DFT results

formula & case & theory & remark & p-orbital spin population in the atom's PAW sphere [electrons] \\
\hline
ZnO & substitutional Fe impurity at the Zn site, charge +1, spin 5/2, about C3v symmetry, nucleus: O with 1 Fe at 1.90 Å and 3 Zn at 2.03 Å, 1.9 Å from the atom with the most spin, mean of 4 alike & hybrid DFT (HSE06) & - & 0.139 \\
sapphire (Al$_{2}$O$_{3}$) & Al-site vacancy, charge +3, spin 2, about C1 symmetry, nucleus: O with 3 Al at 1.88 to 1.96 Å, with the most spin, mean of 3 alike & hybrid DFT (HSE06) & a lower, rearranged state exists; the state is in doubt; the ground state is unsure & 0.654 \\